At the ωB97M-V/SMD//B3LYP-D4 with no outer waters level, the aqueous conversion of [Ca(C6H6O7)(H2O)5] (dodecahedral, singlet, ligand bound by 1 alcohol OH and 2 carboxyl O, protonated at carboxyl O and coordinated alcohol O) to [Ca(C6H6O7)(H2O)6] (capped octahedral, singlet, ligand bound by 1 carboxyl O, protonated at alcohol O and carboxyl O) (balanced by liquid water; ligand, in any protonation state: citrate) (remark: not checked against measurements) shows a change in standard Gibbs free energy at 25 °C of 17.3 kJ mol⁻¹.

According to r²SCAN-D4/SMD//B3LYP-D4 with no outer waters, the aqueous conversion of [Au(C2H3O2)2(H2O)2]⁺ (square planar, singlet, ligand bound by 2 carboxyl O) to [Au(C2H3O2)(C2H4O2)(OH)(H2O)]⁺ (square planar, singlet, ligand bound by 2 carboxyl O, protonated at carboxyl O) (balanced by liquid water; ligand, in any protonation state: acetate) (remark: not checked against measurements) has a change in standard Gibbs free energy at 25 °C of 23.1 kJ mol⁻¹.

According to LC-ωPBE-D3(BJ)/SMD//B3LYP-D4 with no outer waters, the aqueous conversion of [Hg(NH2OH)(OH)(H2O)2]⁺ (distorted seesaw, singlet, ligand bound by 1 amine N, protonated at O on N) to [Hg(NH2OH)(OH)]⁺ (linear, singlet, ligand bound by 1 amine N, protonated at O on N) (balanced by liquid water; ligand, in any protonation state: hydroxylamine) (remark: not checked against measurements) has a change in standard Gibbs free energy at 25 °C of -12.3 kJ mol⁻¹.

According to r²SCAN-D4/SMD//B3LYP-D4 with no outer waters, the aqueous conversion of [Ga(C4H13N3)(H2O)3]³⁺ (octahedral, singlet, ligand bound by 3 amine N) to [Ga(C4H14N3)(OH)(H2O)3]³⁺ (octahedral, singlet, ligand bound by 2 amine N, protonated at amine N) (balanced by liquid water; ligand, in any protonation state: diethylenetriamine) (remark: not checked against measurements) has a change in standard Gibbs free energy at 25 °C of -5.4 kJ mol⁻¹.